Simulation summary

gas-phase dissociative ionization e⁻ + 4-MeOC6H4NH2 → C6H6N (SMILES Nc1cc[c]cc1) + OCH3⁺ (rearranged) + 2 e⁻, parent molecule: 4-methoxyaniline; r2SCAN-D4//ωB97X-D3(BJ); thermochemical onset at 0 K: 11.40 eV
dissociative electron capture by gaseous GaH(OH2) to form the GaH⁻ anion and neutral H2O; r2SCAN-D4//ωB97X-D3(BJ) (remark: not checked against measurements); thermochemical onset at 0 K: 0.00 eV
gas-phase dissociative electron attachment e⁻ + CuH(acac) → Cu(acac) + H⁻, acac: acetylacetonato; r2SCAN-D4//ωB97X-D3(BJ) (remark: not checked against measurements); thermochemical onset at 0 K: 1.57 eV
gas-phase ion-pair process e⁻ + Mn(OH)(CO)3 → Mn(CO)3⁺ + OH⁻ + e⁻; ωB97M-V//ωB97X-D3(BJ) (remark: not checked against measurements); thermochemical onset at 0 K: 8.71 eV
dissociative electron capture by gaseous Mo(C6H6)2 to form the Mo(C6H6)⁻ anion and neutral C6H6; B2GP-PLYP-D3(BJ)//ωB97X-D3(BJ) (remark: not checked against measurements); thermochemical onset at 0 K: 3.22 eV
gas-phase negative ion formation via e⁻ + CHFBrI → CFBrI + H⁻; CCSD(T)//ωB97X-D3(BJ) (remark: not checked against measurements); thermochemical onset at 0 K: 3.33 eV
gas-phase dissociative ionization e⁻ + Si(O)Me → SiMe + O⁺ + 2 e⁻; B2GP-PLYP-D3(BJ)//ωB97X-D3(BJ) (remark: not checked against measurements); thermochemical onset at 0 K: 19.77 eV
gas-phase dissociative ionization e⁻ + GeMe3(OCH2CF3) → GeMe3 + OCH2CF3⁺ (rearranged) + 2 e⁻; PBE0-D3(BJ)//ωB97X-D3(BJ) (remark: not checked against measurements); thermochemical onset at 0 K: 11.92 eV
gas-phase dissociative ionization e⁻ + GeCl(NMe2)2 → GeCl(NMe2)⁺ + NMe2 + 2 e⁻; B2GP-PLYP-D3(BJ)//ωB97X-D3(BJ) (remark: not checked against measurements); thermochemical onset at 0 K: 9.36 eV
gas-phase dissociative electron attachment e⁻ + SiHEt3 → SiEt3⁻ + H; PBE0-D3(BJ)//ωB97X-D3(BJ) (remark: not checked against measurements); thermochemical onset at 0 K: 2.93 eV
gas-phase dissociative ionization e⁻ + tBu → CMe2⁺ + CH3 + 2 e⁻, parent molecule: tert-butyl radical; PBE0-D3(BJ)//ωB97X-D3(BJ) (remark: not checked against measurements); thermochemical onset at 0 K: 11.50 eV
gas-phase dissociative ionization e⁻ + 4-MeOC6H4NH2 → C6H6N⁺ (SMILES Nc1cc[c]cc1) + OCH3 + 2 e⁻, parent molecule: 4-methoxyaniline; ωB97M-V//ωB97X-D3(BJ); thermochemical onset at 0 K: 11.84 eV
gas-phase dissociative electron attachment e⁻ + MoO(NMe2) → Mo(NMe2) + O⁻; B2GP-PLYP-D3(BJ)//ωB97X-D3(BJ) (remark: not checked against measurements); thermochemical onset at 0 K: 5.53 eV
gas-phase ion-pair formation e⁻ + Ti(NMe2)(OH) → Ti(NMe2)⁺ + OH⁻ + e⁻; PBE0-D3(BJ)//ωB97X-D3(BJ) (remark: not checked against measurements); thermochemical onset at 0 K: 9.41 eV
electron-impact cracking of HNC gas to CN⁺ + H + 2e⁻, parent molecule: hydrogen isocyanide; PBE0-D3(BJ)//ωB97X-D3(BJ); thermochemical onset at 0 K: 18.74 eV
gas-phase dissociative electron attachment e⁻ + SiMe(NH2)3 → Si(NH2)3⁻ + CH3; ωB97M-V//ωB97X-D3(BJ) (remark: not checked against measurements); thermochemical onset at 0 K: 3.28 eV